## Zn$_2$PI (space group I$\bar{4}$2d, #122)
r²SCAN+rVV10 results
net spin moment: 0.00 μ_B/atom

## Zr$_2$Nb$_5$In (space group P4/mmm, #123)
r2SCAN results
net spin moment: 0.00 μ_B/atom

## Ba$_4$Re$_6$O$_{19}$ (space group I23, #197)
r2SCAN results
net spin moment: 0.00 μ_B/atom

## KCaH$_3$ (space group Pnma, #62)
r2SCAN results
net spin moment: 0.00 μ_B/atom

## Tl$_8$CaO$_5$ (space group R$\bar{3}$m, #166)
r2SCAN results
net spin moment: 0.00 μ_B/atom

## Cs$_2$AgAlSb$_2$ (space group Ibam, #72)
r²SCAN+rVV10 results
net spin moment: 0.00 μ_B/atom

## alpha-dimagnesium tricarbide
r²SCAN+rVV10 results
net spin moment: 0.00 μ_B/atom

## RbPt$_6$Cd$_6$ (space group Immm, #71)
r2SCAN results
net spin moment: 0.00 μ_B/atom

## Mn$_3$NTe (space group Pm$\bar{3}$m, #221)
r2SCAN results
net spin moment: 0.00 μ_B/atom

## Sn(NH$_3$)ICl (space group P$\bar{1}$, #2)
rev-vdW-DF2 results
net spin moment: 0.00 μ_B/atom

## NaI (sodium iodide) (space group P6$_3$/mmc, #194)
r2SCAN results
net spin moment: 0.00 μ_B/atom

## HfNi3 (space group Pm-3m)
r2SCAN results
net spin moment: 0.00 μ_B/atom

## W$_2$RuB$_{12}$ (space group Immm, #71)
SCAN results
net spin moment: 0.00 μ_B/atom

## Ni2Cu4Ga6Al3 (space group P4/mmm)
r2SCAN results
net spin moment: 0.00 μ_B/atom

## YTiTaO$_6$ (yttrium titanium tantalum oxide) (space group P2$_1$/c, #14)
r²SCANh results
net spin moment: 0.00 μ_B/atom

## Zn$_2$Pt$_3$O$_8$ (space group R3m, #160)
r2SCAN results
net spin moment: 0.00 μ_B/atom

## Rb4LiSn8TeI2Cl17 (space group P1)
HSEsol results
net spin moment: 0.00 μ_B/atom

## NaHg$_7$ (space group P$\bar{6}$m2, #187)
r2SCAN results
net spin moment: 0.00 μ_B/atom

## Y$_5$HfN$_6$ (space group C2/m, #12)
r2SCAN results
net spin moment: 0.00 μ_B/atom

## AlSiS$_3$ (space group R$\bar{3}$, #148)
r²SCAN+rVV10 results
net spin moment: 0.00 μ_B/atom

## Sc2GeS5 (space group P-1)
r2SCAN results
net spin moment: 0.00 μ_B/atom

## AuIn$_4$Te$_2$ (space group P$\bar{3}$m1, #164)
r²SCAN+rVV10 results
net spin moment: 0.00 μ_B/atom

## ZrRuOsSi (space group P4/nmm, #129)
r2SCAN results
net spin moment: 0.00 μ_B/atom

## Ba$_2$Fe$_4$OS$_5$ (space group P2$_1$, #4)
r2SCAN results
net spin moment: 0.00 μ_B/atom

## MgSb$_2$S$_4$ (space group C2/m, #12)
r²SCAN+rVV10 results
net spin moment: 0.00 μ_B/atom

## Cu$_2$BeGeSe$_4$ (space group I$\bar{4}$2m, #121)
r2SCAN results
net spin moment: 0.00 μ_B/atom

## monoclinic RuNiNa4O6 (space group C2, No. 5)
r²SCAN+U results
net spin moment: 0.00 μ_B/atom

## SnSb$_2$ (space group P$\bar{3}$m1, #164)
r²SCAN+rVV10 results
net spin moment: 0.00 μ_B/atom

## Na9Li3Fe6(PO4)8 (space group R3)
r²SCAN+U results
remark: the magnetic order is undecided
net spin moment: 0.00 μ_B/atom

## Ca5SnSi2O8I4 (space group P1)
r2SCAN results
net spin moment: 0.00 μ_B/atom

## BPH$_4$ (space group P3$_1$, #144)
r²SCAN+rVV10 results
net spin moment: 0.00 μ_B/atom

## BaSn2Sb2 (space group R-3m)
r²SCAN+rVV10 results
net spin moment: 0.00 μ_B/atom